Calculated properties

| crystal | system | functional | remark | minimum interatomic distance between O of the adsorbed molecule and Cu of the substrate surface [Å] | elevation of the precursor's Ru above the highest non-hydrogen atom of the undisturbed layer [Å] | sum of the Bader net atomic charges over the adsorbed molecule [e] |
|---|---|---|---|---|---|---|
| bare Cu(111) surface | RuO4 adsorbed on a full inhibitor layer of 3-hexyne (bound by hexyne → C6H9* + ½ H2; 2.7 per nm²), 1.48 nm² cell | r2SCAN+rVV10 | the inhibitors move aside, over an unknown barrier | 1.93 | -1.6 | -2.12 |